First-principles data

formula, symmetry, case, functional, energy relative to the unstrained cell [meV/atom], "uniaxial stress, positive in tension [GPa]"
TiTaCo₆, "P4/mmm, No. 123", -2% uniaxial strain along [100], PET-OMat-S (machine-learned potential), 2.467, -3.283